{"formula": "Cu5PdY6", "sg": "Cmmm, #65", "xc": "DFT-r2SCAN", "volume [Å³/atom]": 21}
{"formula": "Ni2PtSi3", "sg": "R3m, #160", "case": "Al on the Si site (site 1 of 3), 1 in 12", "xc": "DFT-HSE06", "substitution energy [eV]": -0.7}
{"formula": "MgScRhPd", "sg": "F-43m", "case": "(110) surface, 6.7 Å film", "xc": "PET-MAD-S 1.6 (machine-learned potential)", "surface energy [J/m2]": 1.5}
{"formula": "Sn6SiO8", "sg": "I-4m2, #119", "case": "Fe on the Sn site, 1 in 12", "xc": "DFT-HSE06", "calculated widest gap near the Fermi level [eV]": 2.039, "calculated gap between filled and empty levels [eV]": 2.039, "net spin moment of the cell [μB]": 4, "largest spin moment on one atom [μB]": 3.395}
{"formula": "LaBr3", "case": "(0001) film, about 11 Å thick, with I for the outermost Br", "xc": "DFT-PBEsol", "electron affinity [eV]": 3.6}
{"formula": "InCuAg4", "sg": "P4/mmm, #123", "case": "neutral Ag vacancy (12-fold site), 24-atom cell, from the pure elements", "xc": "DFT-r2SCAN", "formation energy [eV]": 0.5}
{"formula": "Ta3NbC", "sg": "C2/m", "case": "(110) surface, 12.5 Å film", "xc": "DFT-PBEsol", "density of states within about 0.2 eV of the Fermi level [states/eV per atom]": 0.763}
{"formula": "Ni8WMo", "sg": "P2/m, #10", "xc": "r2SCAN+rVV10", "density of states within about 0.4 eV of the Fermi level [states/eV per atom]": 1.121, "spin polarisation near the Fermi level [%]": -51.35, "largest spin moment on one atom [μB]": 0.814}
{"formula": "TiHf3Se4Te4", "sg": "P3m1, #156", "xc": "rVV10", "density of states within about 0.4 eV of the Fermi level [states/eV per atom]": 0.374}
{"formula": "OsPuB4(010) surface", "sg": "Cmmm, #65", "case": "4.7 Å film", "xc": "DFT-PBEsol", "remark": "not the ground state", "mean distance to the nearest neighbour [Å]": 1.992, "distance between the film's outermost nuclei [Å]": 3.692, "shortest distance between two atoms [Å]": 1.756}
{"formula": "InAgSr3", "case": "slab model of the (001) surface, about 11 Å thick ({110} on the underlying tetragonal axes)", "xc": "DFT-PBEsol", "lattice constant a [Å]": 5.650, "lattice constant b [Å]": 21.66, "mean distance to the nearest neighbour [Å]": 3.244, "height between the outermost atoms [Å]": 8.598}
{"formula": "CeRu2P2", "sg": "I4/mmm", "xc": "DFT-r2SCAN", "density of states within about 0.2 eV of the Fermi level [states/eV per atom]": 0.824}
{"formula": "TiSiC2", "sg": "P-4m2, #115", "xc": "DFT-HSE06", "calculated widest gap near the Fermi level [eV]": 1.055, "calculated gap between filled and empty levels [eV]": 1.055}
{"formula": "Pt5Zn4Ga", "sg": "P4/mmm", "case": "(101) surface, 5.6 Å film", "xc": "vdW-DF2", "remark": "doubtful: it includes the strain energy of another functional's geometry", "surface energy [J/m2]": 0.7}
{"formula": "NiTi2", "sg": "I4/mmm, #139", "xc": "DFT-HSE06", "calculated band gap [eV]": 0.0}
{"formula": "PbGe2Br6", "case": "atomically thin sheet", "xc": "DFT-HSE06", "ionization energy [eV]": 7.1}
{"formula": "Au3Ag2In", "sg": "P-6m2", "case": "neutral In vacancy, 24-atom cell", "xc": "DFT-r2SCAN", "remark": "doubtful", "density of states within about 0.4 eV of the Fermi level [states/eV per atom]": 0.319}
{"formula": "Sc6Ge2N", "sg": "Fm-3m, #225", "xc": "PET-MAD-S 1.6 (machine-learned potential)", "formation energy [eV/atom]": -0.9}
{"formula": "VMoS3Se", "sg": "Cm, #8", "xc": "DFT (LDA)", "remark": "doubtful: it includes the strain energy of another functional's geometry", "formation energy [eV/atom]": -1.0}
{"formula": "SnTiSc2N", "sg": "P4/mmm, #123", "case": "O on the N site, 1 in 6", "xc": "r2SCAN+D3(BJ)", "substitution energy [eV]": -1.6}
{"formula": "LuF3", "sg": "Pm-3m, #221", "case": "neutral F self-interstitial, 32-atom cell", "xc": "DFT-HSE06", "calculated widest gap near the Fermi level [eV]": 5.224, "calculated gap between filled and empty levels [eV]": 3.717, "net spin moment of the cell [μB]": 1, "largest spin moment on one atom [μB]": 0.494}
{"formula": "rhombohedral BaBiO3", "sg": "R-3", "case": "(11-20) surface, 6.2 Å film", "xc": "HSEsol", "calculated smallest direct gap [eV]": 2.287}
{"formula": "Ru6ZrHf5", "sg": "Cmmm, #65", "xc": "PET-OMat-S (machine-learned potential)", "lowest optical phonon at the zone centre (negative if imaginary) [cm⁻¹]": 88.16}
{"formula": "RuSbAs(010) surface", "sg": "P2_1/c, #14", "case": "9.6 Å film", "xc": "DFT (LDA)", "remark": "doubtful: it includes the strain energy of another functional's geometry", "surface energy [J/m2]": 1.5}
{"formula": "TiZr2Ge2", "sg": "P4/mbm, #127", "case": "neutral Zr vacancy, 30-atom cell, from the pure elements", "xc": "mBEEF", "remark": "doubtful: it includes the strain energy of another functional's geometry", "formation energy [eV]": 3.6}
{"formula": "InNi2Sc2(100) surface", "sg": "P4/mbm, #127", "case": "10.6 Å film", "xc": "DFT-r2SCAN", "surface energy [J/m2]": 1.5}
{"formula": "NbW3S8", "sg": "Pm", "case": "sheet, 2 layers", "xc": "rev-vdW-DF2", "density of states within about 0.2 eV of the Fermi level [states/eV per atom]": 0.284}
{"formula": "Ir4YCa", "sg": "F-43m, #216", "case": "neutral B interstitial, 24-atom cell, from the pure elements", "xc": "r2SCAN+SOC", "remark": "doubtful: it includes the strain energy of another functional's geometry", "formation energy [eV]": 1.5}
{"formula": "Al4InAs3Sb2(010) surface", "sg": "Cm, #8", "case": "6.3 Å film", "xc": "BLYP+D3", "electron affinity [eV]": 4.3}
{"formula": "AlCo3(11-20) surface", "sg": "P-6m2, #187", "case": "3.8 Å film", "xc": "DFT-PBEsol", "mean distance to the nearest neighbour [Å]": 2.359, "distance between the film's outermost nuclei [Å]": 2.904, "shortest distance between two atoms [Å]": 2.277}
{"formula": "Ga7P4As2Sb", "sg": "Cm, #8", "case": "neutral P vacancy (site 2 of 4), 42-atom cell, from the pure elements", "xc": "DFT-r2SCAN", "formation energy [eV]": 2.3}
{"formula": "AlZr3N", "sg": "Cmcm, #63", "case": "Sc on the Zr site (15-fold site), 1 in 18", "xc": "PET-OMat-S (machine-learned potential)", "substitution energy [eV]": 0.1}